Computed values

HSE06 predicts that V_Pd× (12-fold site) in tetragonal Pd₅SnGe (P4/mmm) (28-atom cell) has an electronic DOS in a window of about ±0.4 eV centered on the Fermi energy of 0.205 states/eV per atom.
r2SCAN predicts that V_Pt× in trigonal Hf₃Pt₂NiAl₃ (P31m) (27-atom cell) has an electronic DOS in a window of about ±0.4 eV centered on the Fermi energy of 0.347 states/eV per atom.